First-principles data

With r2SCAN, we obtain for CoNiSe2 (space group #166) an electronic DOS in a window of about ±0.2 eV centered on the Fermi energy of 0.653 states/eV per atom, an avg. Fermi velocity v_F of 2.259 10⁵ m/s, a spin polarization ratio near the Fermi energy of -64.56 % and a highest spin magnetic moment among all atomic sites of 0.782 Bohr magnetons.

With PBEsol, we obtain for Rh2Zr2AsP (space group #115) a θ_D^el of 365.6 K.

With r2SCAN, we obtain for Rb4AuI3 (space group Cmmm) (remark: without LO-TO splitting) an ω_max(Γ) of 90 cm⁻¹.

Calculations on ZnCdTe2 (space group Pmn21) with PBEsol yield a highest zone-center phonon frequency of the computed cell of 182.6 cm⁻¹ and a mixing energy relative to ZnTe and CdTe in the P42/mnm structure of 9.641 meV/atom.

With HSE06, we obtain for ScInTe2 (space group P63/mmc) a formation enthalpy of -1.01 eV per atom.

With GAM, we obtain for Al4InP4Sb (space group #160) ([11-20] axis strained uniaxially by +3%) an energy relative to the unstrained structure of 6.874 meV/atom and an applied uniaxial stress (σ > 0 for tension) of 3.119 GPa.

With BEEF-vdW, we obtain for TaNbRu4Rh2 (space group P4/mmm) a cell volume per atom of 14.9 Å³/atom.

With MACE-MPA-0 (machine-learned potential), we obtain for Al6InSb3As4 (space group #12) a frequency of the lowest Γ-point optical mode (negative values denote imaginary frequencies) of 41.93 cm⁻¹.